First-principles data

With CAM-B3LYP, we obtain for GaCoB2O6 (R-3) (non-spin-polarized) a computed band gap of 7.7 eV.